First-principles data

* Ti2VWN2 [P4mm]: PET-MAD-S 1.6 (machine-learned potential) shear modulus (Hill average) 62.08 GPa, Young's modulus (Hill average) 165.0 GPa, elastic constant C11 364.7 GPa, elastic constant C12 176.3 GPa, elastic constant C13 169.5 GPa, elastic constant C33 132.4 GPa